LiGaO2 (P63/mmc, #194)
functional: r²SCAN
calculated density: 4.173 g/cc
mean nearest-neighbour (NN) spacing: 1.826 angstrom
unit cell dimension a: 2.990 angstrom
lattice constant c: 11.17 angstrom
average distance from the Li site to its 2 nearest neighbors: 1.765 angstrom
observed: LiGaO2 (orthorhombic, class 2mm, Pna21): density 4.19 g/cm³